First-principles data

Calculations on the Si_{Hf}-Si_{Hf} associate in HfZrO₄ (hafnium zirconate) [Pc] (polar orthorhombic phase, Hf and Zr in alternate (001) planes, charge -1, spin 1/2, about C1 symmetry, nucleus: Hf with 7 O at 2.04 to 2.33 Å, 3.53 Å from the atom with the most spin) with PBEsol on HSE06 geometries (remark: hardly checked against measurements for such a metal; this charge is never the stable one; the isotropic part lacks core polarization) yield a Hf-177 isotropic HFCC of 7.45 MHz and an axial part (A∥ − A_iso)/2 of the ¹⁷⁷Hf hyperfine tensor of -0.50 MHz.
With HSE, we obtain for S on O's site next to Zr on Hf's site in monoclinic HfO2 [P21/c] (charge +1, spin 1/2, on the O site with 3 Hf at a mean 2.08 Å, about C1 symmetry, nucleus: Hf with 6 O at 2.05 to 2.25 Å and 1 S at 2.43 Å, 2.43 Å from the atom with the most spin) (remark: this charge is never the stable one; the isotropic part lacks core polarization) a Hf-177 isotropic HFCC of 8.42 MHz and an axial part (A∥ − A_iso)/2 of the ¹⁷⁷Hf hyperfine tensor of 3.13 MHz.
Calculations on the F_{O}-F_{O} associate in HfSiO₄ (hafnium(IV) silicate) [I4₁/amd] (charge +1, spin 1/2, about C2 symmetry, nucleus: Hf with 8 O at 2.11 to 2.31 Å, 5.52 Å from the atom with the most spin, mean of 2 alike) with r2SCAN on HSE06 geometries (remark: this charge is never the stable one; the isotropic part lacks core polarization) yield a Hf-177 isotropic HFCC of 2.47 MHz and an axial part (A∥ − A_iso)/2 of the ¹⁷⁷Hf hyperfine tensor of 0.12 MHz.